First-principles data

- Hf2PdAg (Fm-3m): PBEsol lowest q = 0 optical phonon frequency ν_opt (minus sign if imaginary) 66.39 cm⁻¹
- ZrTiNi2Ge4 (P4mm), at 20 GPa: PBEsol lowest q = 0 optical phonon frequency ν_opt (minus sign if imaginary) 118.6 cm⁻¹
- Li4OI2 (I4/mmm), constrained to the Li4OBr2 lattice: r²SCAN+D3(BJ)-ATM lowest q = 0 optical phonon frequency ν_opt (minus sign if imaginary) 92.63 cm⁻¹, average ε_∞ 4.372, long-wavelength index of refraction (isotropic average) 2.091, optical anisotropy Δn (n_e − n_o) -0.004
- Ca2N2F (C2/c): PBEsol lowest q = 0 optical phonon frequency ν_opt (minus sign if imaginary) 139.6 cm⁻¹
- W2TiTa (Imm2): MACE-MPA-0 (machine-learned potential) lowest q = 0 optical phonon frequency ν_opt (minus sign if imaginary) 126.1 cm⁻¹
- WCrSr2O6 (I4/m): MACE-MPA-0 (machine-learned potential) lowest q = 0 optical phonon frequency ν_opt (minus sign if imaginary) -45.69 cm⁻¹
- TiAuGa2 (P4/mmm): PBEsol lowest q = 0 optical phonon frequency ν_opt (minus sign if imaginary) 87.59 cm⁻¹
- MgSr5S6 (C2/m): PBEsol lowest q = 0 optical phonon frequency ν_opt (minus sign if imaginary) 96.41 cm⁻¹
- tetradymite Bi2Te2S, [11-20] axis strained uniaxially by -2%: LDA lowest q = 0 optical phonon frequency ν_opt (minus sign if imaginary) 43.46 cm⁻¹
- KCd4Sb3 (P4/mmm): HSE06 lowest q = 0 optical phonon frequency ν_opt (minus sign if imaginary) -26.78 cm⁻¹
- ordered Sc0.5In0.25Al0.25N (Pm): MACE-MPA-0 (machine-learned potential) lowest q = 0 optical phonon frequency ν_opt (minus sign if imaginary) 107.8 cm⁻¹
- Ba2TlSbO6 (I4/m), at 4 GPa: HSE12s+SOC lowest q = 0 optical phonon frequency ν_opt (minus sign if imaginary) 43.63 cm⁻¹
- KMg4SbBi2 (P4/mmm), [001] axis strained uniaxially by +0.8%: PBEsol lowest q = 0 optical phonon frequency ν_opt (minus sign if imaginary) 41.41 cm⁻¹
- Nb3Ru4Mo (P4/mmm): PET-OMat-S (machine-learned potential) lowest q = 0 optical phonon frequency ν_opt (minus sign if imaginary) 40.25 cm⁻¹
- HfZrSe2Te2 (Cm), -3% biaxial strain in the (100) plane: r²SCAN+D3(BJ) lowest q = 0 optical phonon frequency ν_opt (minus sign if imaginary) 59.68 cm⁻¹
- SnPdYLi (F-43m): PET-OMat-S (machine-learned potential) lowest q = 0 optical phonon frequency ν_opt (minus sign if imaginary) 120.7 cm⁻¹, directionally averaged lattice thermal conductivity κ_L at room temperature 3.722 W/m-K, κ_l,avg (300 K, no isotope scattering) 3.871 W/m-K
- HgMg2SSe2 (P3m1): r²SCAN lowest q = 0 optical phonon frequency ν_opt (minus sign if imaginary) 28.99 cm⁻¹
- SbAlPAs (P-4m2): r²SCAN lowest q = 0 optical phonon frequency ν_opt (minus sign if imaginary) -93.92 cm⁻¹
- Zr2CuGe (P4/mmm), on the lattice of Ti2CuGe: MACE-MPA-0 (machine-learned potential) lowest q = 0 optical phonon frequency ν_opt (minus sign if imaginary) 127.1 cm⁻¹
- ZnCu2SiSe2Te2 (Fmm2), [001] axis strained uniaxially by -1%: r²SCAN lowest q = 0 optical phonon frequency ν_opt (minus sign if imaginary) 56.35 cm⁻¹
- BaKSb (F-43m): PET-OMat-S+D3(BJ) (machine-learned potential) lowest q = 0 optical phonon frequency ν_opt (minus sign if imaginary) 93.44 cm⁻¹, directionally averaged lattice thermal conductivity κ_L at room temperature 2.857 W/m-K, κ_l,avg (300 K, no isotope scattering) 2.867 W/m-K
- Cd4HgS3Te2 (R3m), +2.25% shear strain between [11-20] and [1-100]: Stillinger-Weber (force field) lowest q = 0 optical phonon frequency ν_opt (minus sign if imaginary) 35.11 cm⁻¹
- tetragonal LaVO4 (I41/amd), at 4.5 GPa: r²SCAN lowest q = 0 optical phonon frequency ν_opt (minus sign if imaginary) 37.60 cm⁻¹, average ε_∞ 3.989, long-wavelength index of refraction (isotropic average) 1.997, optical anisotropy Δn (n_e − n_o) 0.194
- AlGaZnSeS2Te (P1): PET-OMat-S+D3(BJ) (machine-learned potential) lowest q = 0 optical phonon frequency ν_opt (minus sign if imaginary) 72.63 cm⁻¹